Simulation summary

According to rVV10, GeSc<sub>2</sub>Te<sub>4</sub> [No. 160] has an energy of formation of -0.8 eV/atom.
Experiment gives Cu2S (orthorhombic) a formation enthalpy of -79.5 kJ/mol (298 K). According to PET-MAD-S 1.6 (machine-learned potential), Cu<sub>2</sub>S [No. 224] has an energy of formation of -0.1 eV/atom.
According to PET-OMAD-S (machine-learned potential), SiGe [Cc] has an energy of formation of 0.0 eV/atom.
According to GGA-PBE, Nb<sub>2</sub>K<sub>2</sub>O<sub>3</sub>Se<sub>3</sub> [No. 160] has an energy of formation of -1.5 eV/atom.
According to GGA-PBEsol, HfSi<sub>5</sub>N<sub>8</sub> [No. 166] has an energy of formation of -1.0 eV/atom.
According to r²SCAN, AsGe<sub>2</sub>BiSe<sub>5</sub> [No. 156] (remark: doubtful: it includes the strain energy of another functional's geometry) has an energy of formation of -0.2 eV/atom.
According to optB88-vdW, Hf<sub>2</sub>S<sub>3</sub>Te [No. 156] has an energy of formation of -1.6 eV/atom.
At the MACE-MPA-0 (machine-learned potential) level, CdMg<sub>2</sub>O<sub>3</sub> [No. 71] shows an energy of formation of -2.2 eV/atom.
According to GGA-PBEsol, chalcopyrite BeSiN<sub>2</sub> [No. 122] (remark: doubtful: it includes the strain energy of another functional's geometry) has an energy of formation of -1.4 eV/atom.
At the r²SCAN level, TiHgCu<sub>2</sub>Te<sub>4</sub> [No. 121] shows an energy of formation of -0.3 eV/atom.
At the PET-MAD-S 1.6 (machine-learned potential) level, ZnCd<sub>3</sub>Se<sub>4</sub> [No. 65] shows an energy of formation of -0.6 eV/atom.
According to PET-OMat-S (machine-learned potential), PdPtSi<sub>2</sub> [No. 11] has an energy of formation of -0.6 eV/atom.
At the PBE+U level, Rh<sub>3</sub>GdSi<sub>7</sub> [No. 167] shows an energy of formation of -0.7 eV/atom.
According to GGA-PBEsol, PdPtIr<sub>2</sub>Si<sub>4</sub> [No. 6] has an energy of formation of -0.8 eV/atom.
In the lab, Cr2CoO4 (Fd-3m) shows a formation enthalpy of -1438 kJ/mol (298 K). At the rSCAN level, spinel Cr<sub>2</sub>CoO<sub>4</sub> (remark: doubtful: it includes the strain energy of another functional's geometry) shows an energy of formation of -2.1 eV/atom.
According to PET-OMat-S (machine-learned potential), FeVN<sub>2</sub> [No. 115] has an energy of formation of -0.5 eV/atom.
At the LDA level, Zr<sub>2</sub>TiSiO<sub>8</sub> [No. 82] (remark: doubtful: it includes the strain energy of another functional's geometry) shows an energy of formation of -3.7 eV/atom.
According to LAK, SnGe6Pb [Pm] (remark: doubtful: it includes the strain energy of another functional's geometry) has an energy of formation of 0.1 eV/atom.
According to AM05, TiSiO<sub>4</sub> [No. 186] (remark: doubtful: it includes the strain energy of another functional's geometry) has an energy of formation of -2.8 eV/atom.
In the lab, CdSb (Pbca) shows a formation enthalpy of -14.4 kJ/mol, or -0.0746 eV/atom (298 K). According to r²SCAN, CdSb [No. 47] (remark: doubtful: it includes the strain energy of another functional's geometry) has an energy of formation of 0.1 eV/atom.
According to GGA-PBE, NbYMn<sub>2</sub>O<sub>6</sub> [No. 9] has an energy of formation of -2.4 eV/atom.
According to GGA-PBE, AlGa<sub>3</sub>AsSb<sub>3</sub> [No. 156] has an energy of formation of -0.2 eV/atom.
At the r²SCAN level, YScO3 [I4/mcm] shows an energy of formation of -3.7 eV/atom.
In the lab, NbN (phase not stated) shows a formation enthalpy of -59 kcal/mol (298 K). At the r²SCAN level, rock-salt NbN shows an energy of formation of -1.2 eV/atom.
According to GGA-PBE, Co3PtGeSi3 [R3] has an energy of formation of -0.4 eV/atom.
According to PET-OMAD-S (machine-learned potential), Nb<sub>2</sub>ZrHf<sub>2</sub>N<sub>5</sub> [No. 160] has an energy of formation of -1.6 eV/atom.
According to LDA, AsSb3Se2Te4 [R3m] has an energy of formation of -0.1 eV/atom.
At the PET-OMat-S (machine-learned potential) level, Ga<sub>4</sub>P<sub>3</sub>As [No. 8] shows an energy of formation of -0.4 eV/atom.
According to LDA, PdCo<sub>10</sub>Fe<sub>3</sub> [No. 156] (remark: doubtful: it includes the strain energy of another functional's geometry) has an energy of formation of 0.1 eV/atom.
According to PBE+U, Ni<sub>2</sub>Sr<sub>3</sub>O<sub>5</sub>F<sub>2</sub> [No. 139] has an energy of formation of -2.5 eV/atom.
According to GGA-PBE, Hf5P5O2 [C2/m] has an energy of formation of -1.5 eV/atom.
At the revPBE level, Ge2SiC2 [R3m] (remark: doubtful: it includes the strain energy of another functional's geometry) shows an energy of formation of 0.7 eV/atom.